First-principles data

zinc blende carborundum, (110) face / r2SCAN / surface energy σ: 3.19 J m⁻²; vs lab value: SiC (phase not stated): mean surface energy 2.8 J/m² (ceramic)
Th3RuAsO5 in P4/nmm, (203) surface / r2SCAN / surface energy σ: 1.24 J m⁻²
chalcopyrite-type ZGP, temperature: 300 / Boltzmann equation in r²SCAN / r2SCAN direction-averaged lattice thermal conductivity κL at 300 K: 41.4 W m⁻¹ K⁻¹ / minimum principal component of κph(300 K) from the BTE at the r²SCAN level: 41.38 W m⁻¹ K⁻¹ / ratio of maximum to minimum directional lattice thermal conductivity at 300 K from the Boltzmann transport equation with the r2SCAN functional: 1.00 / average phonon broadening relative to mode frequency at 300 K from the BTE with the r2SCAN functional: 0.72 % / relative coherence contribution to the lattice thermal conductivity at 300 K (BTE, r2SCAN): 0.51 %; vs lab value: thermal conductivity 0.35 W/(cm K), or 35 W/(m K) (chalcopyrite, single crystal)
rhombohedral Na3TaSeS3 in R3c / DD-r²SCANH with spin-orbit coupling / computed E_gap: 3.71 eV
tetragonal Ba3ZrS5 in P4/mmm, (110) face / r²SCAN+rVV10 / surface energy σ: 0.54 J m⁻²
LiTa8Mo4N16 in P4/mmm / r2SCAN / shear modulus: 186 GPa / E: 468 GPa
cubic BaSiC in F-43m / r2SCAN / net spin moment: 0.17 μ_B/atom
hexagonal Nd(OH)3 (neodymium(III) hydroxide) in P63/m, (11-20) face / r²SCAN+rVV10 / surface energy σ: 0.65 J m⁻²
orthorhombic BaSe2 (barium diselenide) in C2221, temperature: 600, bands: hse06, carriers: electrons, doping: 19 / strained cells' levels (r²SCAN, without spin-orbit coupling) / conduction-band deformation potential: 1.4 eV
CsCuO in Cmcm / r²SCAN+U / net spin moment: 0.00 μ_B/atom
ScHf3N4 in R-3m / LDA / shear modulus: 183 GPa / E: 450 GPa
CuPt-type PtAg / r2SCAN / shear modulus: 59 GPa / E: 159 GPa